Computed values

Calculations on an O atom (bonded to 2 In and 2 Zn; 2.89 Å from the defect) at an O vacancy (charge 0; the missing O was bonded to 3 In and 1 Zn; nearest metals Zn at 1.7 Å, In at 2.1 Å, In at 2.1 Å, In at 2.6 Å and In at 3.5 Å) in a-In–Ga–Zn–O with cation ratio In:Ga:Zn = 2:1:1 with r2SCAN (remark: not checked against measurements; a learned potential made the glass; with the core hole its sign may differ) yield an initial-state ΔBE(O 1s) vs. the O mean in the defect-free film of 0.35 eV and an O 1s binding energy shift in the initial-state approximation, relative to the same atom without the defect of -0.32 eV.
With PBE0-D3(BJ), we obtain for the gas-phase reaction [Cd(OtBu)2]2 → 2 Cd(OtBu)2 (remark: not checked against measurements) a ΔH_diss(298 K) of 157.4 kJ mol⁻¹ and a reaction entropy ΔSr (298 K, 1 bar) of 207 J/(mol K).
Calculations on monoclinic HfO2, space group P21/c, with La on 12.5% and W on 6.25% of cation sites (stress-free, one quasi-random Hf26La4W2O64 cell) with PBEsol (remark: the monoclinic phase is strongly distorted) yield a one third of the trace of the static dielectric tensor at fixed strain of 26.8, a minimum principal static dielectric constant (clamped, constant strain) of 18.8, an intermediate principal value of the clamped static dielectric tensor of 29.1 and a largest principal low-frequency dielectric constant, clamped (fixed strain) of 32.4.
With rev-vdW-DF2, we obtain for tmm adsorbed on Ru(0001) precovered with 9.8 O per nm² (1.02 nm² cell, tmm: trimethylenemethane) a shortest C–Ru bond length between adsorbate and surface of 2.17 Å and an internal C-C bond length of the adsorbate of 1.45 Å.
Calculations on an O atom (neighbours Zn at 1.97 Å (which has 4 O), In at 2.13 Å (6 O), Zn at 2.13 Å (4 O), In at 2.15 Å (5 O); 2.89 Å from the defect) at an O vacancy (charge +2; the missing O was bonded to 2 Ga and 1 Zn; nearest metals Zn at 2.1 Å, Ga at 2.3 Å, Ga at 2.8 Å, Zn at 3.1 Å and In at 3.1 Å) in amorphous In-Ga-Zn oxide (In:Ga:Zn = 2:1:2) (1 eV broadening, energy scale calibrated to ZnO's measured peak) with r2SCAN with half a core hole (remark: such values missed their lab check; a learned potential made the glass) yield an O K-edge onset energy (σ = 0.25 Mb) of 531.57 eV, an O K-edge XAS centroid (528–548 eV) of 538.67 eV, an O K-edge XANES peak energy (peak 1 of 2) of 534.0 eV and an absorption peak position E_peak at the O K edge (peak 2 of 2) of 538.1 eV.
Calculations on polar orthorhombic Hf0.5Zr0.5O2 (space group 29) with cation-site La at 6.25% and compensating O vacancies on 1.56% of the O sublattice ((111) film at +2% biaxial strain, one quasi-random Hf15Zr15La2O63 cell, uniform polarization reversal with oxygen crossing the cation planes, through Pbcm) with LDA (remark: not checked against measurements) yield a switching barrier Eb of 145.8 meV per formula unit, an energy difference between the reversed and initial states at fixed dopant positions of -1.9 meV per formula unit and a switched charge density along c divided by two (Ps) of 68.7 μC/cm2.
Calculations on the reaction Si-H + H2O → Si-OH + H2 of one molecule with one Si-H bond in amorphous SiCN:H with a hydrogen content of 39 at.% (simulation cell Si36N22C28H54) (at one 1.49 Å bond picked as typical, with the attacked Si bonded to 1 H and 3 C, and the leaving H to 1 Si) with r2SCAN on r2SCAN+rVV10 geometries (remark: the same calculation in r2SCAN+rVV10 missed its lab check on reaction energies; the glass is a bond-switching model) yield an energy of reaction (referenced to the free gas and pristine glass, with the byproduct desorbed to the gas phase, negative when favorable) of -0.96 eV.
With HSE06, we obtain for a Ge atom occupying an Al lattice site neighboring a N vacancy in wurtzite AlN (in its lowest form at each charge) (remark: not checked against measurements) a (+2/+1) charge transition level above the VBM at -1.5% hydrostatic volume change of 2.967 eV, a (+2/+1) charge transition level above the VBM at +1.5% hydrostatic volume change of 3.008 eV, a defect level E(+2/+1) − Ev, (001) biaxial strain of -2% of 3.154 eV, a defect level E(+2/+1) − Ev, (001) biaxial strain of +2% of 2.806 eV, a defect level E(+2/+1) − Ev in the most stable orientation, uniaxially stressed along [100] to -1% strain of 2.988 eV and a defect level E(+2/+1) − Ev in the most stable orientation, uniaxially stressed along [100] to +1% strain of 2.940 eV.
Calculations on a Pd atom occupying a Hf lattice site in baddeleyite-type HfO2 (net spin 0 μB at charge 0 and 1 μB at charge -1) with HISS (remark: such values missed their lab check) yield a structural relaxation energy of the q = 0 state from the atomic positions of the q = -1 state of 1.31 eV, a Huang–Rhys factor on the q = 0 potential energy surface, starting from the q = -1 structure of 26, an energy of the effective phonon mode at charge 0, 1D configuration coordinate for the 0/-1 transition of 45 meV, a structural relaxation energy of the q = -1 state from the atomic positions of the q = 0 state of 1.39 eV, a Huang–Rhys factor on the q = -1 potential energy surface, starting from the q = 0 structure of 30 and an energy of the effective phonon mode at charge -1, 1D configuration coordinate for the 0/-1 transition of 41 meV.
With PBEsol, we obtain for the Ti vacancy on Si-terminated C49 TiSi2(021) (ideal cut) (remark: not checked against measurements; its lowest form is Si vacancy plus Ti vacancy plus Si adatom; another, rearranged cut of this plane is lower; this ideal face wouldn't be stable in equilibrium) an effective formation energy at 300 °C relative to the stoichiometric bulk crystal of 0.79 eV.
Calculations on the SnBr2 + H channel of gas-phase SnHBr2 dissociation with PBE0-D3(BJ)//ωB97X-D3(BJ) (remark: not checked against measurements) yield a D_0 of 1.08 eV.
Calculations on GaAs (F-43m) with Zn on 1.56% of the Ga sites (3.4×10²⁰ cm⁻³) (periodic array of neutral dopants, at the undoped r2SCAN lattice, site symmetry -43m) with r2SCAN (remark: not checked against measurements) yield an average Zn nearest-neighbor distance of 2.434 Å, a Zn off-center displacement of 0.00 Å and an average nearest-neighbor distance of the replaced atom in the undoped crystal of 2.454 Å.
With transition-state theory on r2SCAN+rVV10, we obtain for the reaction O-H* + MoCl5 → O-MoCl4* + HCl at a full inhibitor layer of (tert-butyl)(dimethylamino)dimethylsilane (bound by SiMe2(tBu)(NMe2) + H* → SiC6H15* + C2H7N; 2.1 per nm²), less one molecule per cell, on a-SiO2 slab with 4.1 surface OH per nm² (1.45 nm² cell, gas at 10 Pa) (remark: not checked against measurements; one patch of a glass that a learned potential made; the slab has a lower form; with estimated vibrations) a log₁₀ of the net reaction rate per surface site (s⁻¹) at 250 °C, side reactions ignored of -1.7, a log₁₀ of the net reaction rate per surface site (s⁻¹) at 400 °C, side reactions ignored of -1.5 and a log₁₀ of the net reaction rate per surface site (s⁻¹) at 550 °C, side reactions ignored of -1.3.
With PBEsol on HSE06 geometries, we obtain for a C atom occupying an O lattice site neighboring a N atom occupying an O lattice site in α-Al2O3 in R-3c (charge +1, spin 1, about C1 symmetry, nucleus: N with 1 C at 1.37 Å and 3 Al at 1.90 to 2.05 Å, part of the defect, 1.37 Å from the atom with the most spin) (remark: the ground state is unsure) an a_iso(¹⁴N) of 0.46 MHz, a ¹⁴N anisotropic hyperfine constant b (A∥ = a + 2b) of 4.98 MHz, a quadrupolar coupling constant CQ for nitrogen-14 of 1.64 MHz and a net spin within the atom's Voronoi cell of 0.369 electrons.
With r2SCAN, we obtain for tetragonal (P42/nmc) Hf0.5Zr0.5O2 with Sc on 6.25% of the cation sites and compensating vacancies on 1.56% of the O sites (clamped to the polar phase's (001) plane at -3% biaxial strain, in its own lowest orientation, one quasi-random Hf15Zr15Sc2O63 cell) (remark: the same calculation in r2SCAN+rVV10 missed its lab check) a one third of the trace of the static dielectric tensor at fixed strain of 48.6, a mechanically clamped static dielectric constant in the film's thickness direction, with the fourfold axis in that direction of 18.3, a minimum principal static dielectric constant (clamped, constant strain) of 18.3, an intermediate principal value of the clamped static dielectric tensor of 54.2 and a largest principal low-frequency dielectric constant, clamped (fixed strain) of 73.5.
Calculations on the gas-phase reaction SnCl(OiPr)3 → Sn(OiPr)3 + Cl with a collision-limit estimate on ωB97M(2)//PBE0-D3(BJ) (remark: not checked against measurements) yield a log₁₀ of the upper-bound high-pressure-limit rate coefficient in s⁻¹ at 200 °C of -24.6, a log₁₀ of the upper-bound high-pressure-limit rate coefficient in s⁻¹ at 300 °C of -17.4 and a log₁₀ of the upper-bound high-pressure-limit rate coefficient in s⁻¹ at 400 °C of -12.3.